Calculations on vanadium replacing W (next to 3 S and 3 Te) in ordered TaWS<sub>3.5</sub>Te<sub>0.5</sub> (P3m1) (sublattice concentration 1/8) with rVV10 yield a substitutional energy of -0.44 eV.

With MACE-MPA-0 (machine-learned potential), we obtain for PtNi<sub>5</sub> intermetallic (P4/mmm) a volume per atom of 11.9 Å3/atom.

With r²SCAN+SOC, we obtain for As replacing N (site 3 of 4) in ordered Ga<sub>1.5</sub>Al<sub>1.5</sub>N<sub>2</sub>P (P3m1) (sublattice concentration 1/12) a density of states N(E) averaged over approximately E<sub>F</sub> ± 0.4 eV of 0.028 states/eV per atom.

With TM, we obtain for Pb substituting for In (Pb_In) in AgInGeS4 (I-4, No. 82) (on 1 of 5 sublattice sites) a calculated largest energy gap near the Fermi level of 0.947 eV and a calculated energy separation between the highest filled and lowest empty states of 0.000 eV.

Calculations on Sn substituting for P (site 2 of 4) in SrP3 (C2/m) (1 in 24) with MACE-MPA-0+D3(BJ) (machine-learned potential) yield a substitutional energy of 0.53 eV.

With HISS, we obtain for a film, in (010) orientation, of RbAg<sub>2</sub>Cl<sub>3</sub> (rubidium silver chloride) (thickness ≈ 8 Å, indices referred to the ordered cell, Au substituted for the outermost Ag) an EA of 3.43 eV.

Calculations on Ba<sub>2</sub>TiS<sub>3</sub>Se (Immm) with DFT (r2SCAN) yield a cell length a of 4.762 Å, a b of 4.965 Å and a cell length c of 15.79 Å.

With r²SCAN+SOC, we obtain for TiWSi (titanium tungsten silicide) (Pnma) a density of states N(E) averaged over approximately E<sub>F</sub> ± 0.4 eV of 0.424 states/eV per atom.

Calculations on a neutral Cu antisite on the W site in WPtCu intermetallic (P4/nmm) (54-atom host supercell, chemical potentials taken from the elemental phases) with DFT (PBEsol) yield a defect formation energy of 1.19 eV.

With PBEsol+D3, we obtain for a nanosheet of BiSbSe<sub>2</sub>Te (R3m) (1-layer) a m<sub>h</sub>* (harmonic average over directions) of 0.488 m_0.

Calculations on a film, in (110) orientation, of Ti<sub>2</sub>MoMn<sub>3</sub> intermetallic (t ≈ 8 Å, outermost Mn atoms replaced with Fe) with DFT (PBEsol) yield a vacuum work function of 4.59 eV.

Calculations on W<sub>7</sub>Ni<sub>6</sub> intermetallic (R-3m) with hybrid DFT (HSE06) yield a calculated electronic band gap of 0.00 eV.

Calculations on ordered AlP<sub>0.4</sub>Sb<sub>0.6</sub> (I-4m2) with DFT (PBEsol) (remark: without LO-TO splitting) yield a highest phonon wavenumber at q = 0 (without LO–TO splitting) of 400 cm-1.

Calculations on Te replacing Se in ordered In<sub>0.5</sub>Al<sub>0.5</sub>Se (I4/mcm) (sublattice concentration 1/16) with TM yield a density of states N(E) averaged over approximately E<sub>F</sub> ± 0.4 eV of 0.124 states/eV per atom.

With HSE03, we obtain for Co<sub>2</sub>Pt intermetallic (Pnma) (remark: doubtful: the cells may be in different spin or electronic states, so their differences needn't come from the stated change) a net magnetization of 1.51 Bohr magnetons per atom.

Calculations on a film, in (100) orientation, of Mn<sub>2</sub>Pt<sub>5</sub>Zn intermetallic (roughly 8 Å in thickness, a {110} face of the cubic parent, outermost manganese substituted with chromium) with DFT (r2SCAN) yield a net magnetization of 1.08 Bohr magnetons per atom.